At the HSE06 level, a neutral vacancy on the lanthanum sublattice in Sn$_{4}$Pt$_{3}$La$_{2}$Mg (P-4m2) (30-atom supercell) shows a N(E) within ~0.4 eV of E$_{F}$ of 0.381 states/eV per atom. At the r2SCAN level, the BaO$_{6}$Cl$_{2}$(0 1 0) surface (Fdd2) (t$_{film}$ = 10.0 Å) shows an E$_{vac}$ − E$_{VBM}$ of 7.4 eV. According to HSE06, Ge$_{4}$Se$_{5}$O$_{3}$ (P1) has a formation energy of -0.7 eV per atom. At the N12-SX level, the HgSbP(11-20) surface (P3m1) (t$_{film}$ = 5.8 Å) shows a computed direct band gap of 1.208 eV. At the r2SCAN+SOC level, gold at the platinum position (site 2 of 4) in ZnPt$_{9}$Hf$_{2}$ (P4/mmm) (1-in-18 replacement) shows a N(E) within ~0.4 eV of E$_{F}$ of 0.423 states/eV per atom. At the r2SCAN level, nickel at the aluminum position in Al$_{2}$Pd$_{5}$Y (Fmmm) (1-in-8 replacement) shows an energy of substitution of 2.2 eV. According to r2SCAN+SOC, the Au$_{2}$Sb(0001) surface (P6$_{3}$/mmc) (t$_{film}$ = 12.8 Å) has a work function Φ of 4.7 eV. At the PBEsol level, SnTiScNaO$_{6}$ (R3) shows an energy of mixing ΔE$_{mix}$ (reference states: NaScTi$_{2}$O$_{6}$ and NaScSn$_{2}$O$_{6}$, both in space group R3) of -1.572 meV per atom. According to r2SCAN, C substituting for As (site 2 of 2) in InGa2P2As (P3m1) (1 in 6) has a cell parameter a of 3.964 Å, a cell parameter along the c axis of 19.49 Å, an average distance from the dopant site to its 4 nearest neighbors of 2.087 Å and a lattice volume change on a per-atom basis of -3.394 %. According to r2SCAN+SOC, a neutral zinc-on-silver antisite in Zn$_{2}$AgY$_{5}$ (Fmmm) (relative to the pure elements, supercell of 32 atoms) (remark: doubtful: it includes the strain energy of another functional's geometry) has a formation energy E$_{f}$ of -0.1 eV. At the PBEsol level, Mo$_{2}$Ti (P-3m1) (remark: without LO-TO splitting) shows an ω$_{max}$(Γ) of 255 cm-1. At the r2SCAN level, the (010) surface of K2Ni3S4 (Fddd) (9.9 Å film) shows a ⟨d$_{NN}$⟩ of 2.377 Å, a slab thickness d between the centres of the outermost atoms of 8.376 Å and a smallest interatomic separation of 2.058 Å.